Calculated properties

According to LC-ωPBE-D3(BJ)/SMD//B3LYP-D4, the aqueous cleavage of the Sn-O bond of Sn(OH)3-OIn(OH)2(H2O) (a cluster model of an oxide of In, Ga, Zn or Sn, such as IGZO or ITO) by OH⁻ (3 further explicit waters, etchant at 1 mol/L, hydrolysis) (remark: this method missed its lab check; the metal has fewer neighbors than in many solids, so may react far more easily than its film; the metal may hold too few waters; ωB97M-V's barriers on metals are below measured ones; forms with a further bridge, which can be much lower, were left out) has a Gibbs energy barrier at 25 °C (largest rise from the reactants or any minimum reached first) of 39.7 kJ/mol and a log10 of the Eyring rate per bond in s⁻¹ (25 °C, 1 mol/L of etchant) of 5.8.
At the r2SCAN-D4/SMD//B3LYP-D4 level, the Ge(SiH₃)(OH)₂-SiH₃ + H₂O₂ reaction in water (Ge–Si bond oxidation, cluster model of SiGe) (3 further explicit waters, etchant at 1 mol/L, multistep oxidation) (remark: this method missed its lab check; ωB97M-V's barriers for Ge and SiGe are far above those from measured etch rates) shows a Gibbs energy barrier at 25 °C (largest rise from the reactants or any minimum reached first) of 68.3 kJ/mol and a log10 of the Eyring rate per bond in s⁻¹ (25 °C, 1 mol/L of etchant) of 0.8.
According to DLPNO-CCSD(T)/CBS//B3LYP-D4 plus ωB97M-V/SMD solvation, Si-Sn bond breaking by OH⁻(aq) in SiGeSn modeled as a SiH₂(OH)-SnH₃ cluster (3 further explicit waters, etchant at 1 mol/L, associative path) (remark: this method missed its lab check) has a Gibbs energy barrier at 25 °C (largest rise from the reactants or any minimum reached first) of 59.8 kJ/mol and a log10 of the Eyring rate per bond in s⁻¹ (25 °C, 1 mol/L of etchant) of 2.3.
According to PBE0-D3(BJ)/SMD//B3LYP-D4, the aqueous cleavage of the Si-O bond of Si(CH3)3-OSiH3 (a cluster model of a low-k organosilicate) by F⁻ with NH4⁺ (3 further explicit waters, etchant at 1 mol/L, its parts already together, associative path) (remark: this method missed its lab check) has a Gibbs energy barrier at 25 °C (largest rise from the reactants or any minimum reached first) of 87.3 kJ/mol and a log10 of the Eyring rate per bond in s⁻¹ (25 °C, 1 mol/L of preassociated etchant) of -2.5.